Calculated properties

[rev-vdW-DF2] Ta2WAl3 (R-3m): energy of formation = -0.14 eV/atom
[r²SCAN] HfVAl6 (P4/mmm): energy of formation = -0.37 eV/atom
[HSE] GaHf₂Sb₃ (P4̄m2, no. 115): energy of formation = -0.56 eV/atom
[RPA@r2SCAN] SrBi2S4 (R-3m): energy of formation = -1.04 eV/atom
[PET-MAD-S 1.6 (machine-learned potential)] AlRuNb₆C₄ (P6̄m2, no. 187): energy of formation = -0.60 eV/atom
[AM05] Ga₃Mg₆SiGe₂ (C2, no. 5) (remark: doubtful: it includes the strain energy of another functional's geometry): energy of formation = -0.14 eV/atom
[HSE] TiV2Sb (P42/mmc): energy of formation = -0.34 eV/atom
[rMS-RPBEl] CsNO₃ (R3m, no. 160): energy of formation = -0.87 eV/atom; vs observed: CsNO3 (P31): formation enthalpy = -506 kJ/mol, or -1.049 eV/atom (298 K)
[AM05] Mg2SiGeAs4 (I-4): energy of formation = -0.26 eV/atom
[HSE] Ga₂Rh₃La (P6/mmm, no. 191): energy of formation = -1.01 eV/atom
[vdW-DF3-opt2] ordered AlP₀.₄As₀.₄Sb₀.₂ (R3m, no. 160): energy of formation = -0.46 eV/atom
[r²SCAN] ordered Ag₂HgSiTe₂.₅Se₁.₅ (P1, no. 1): energy of formation = -0.20 eV/atom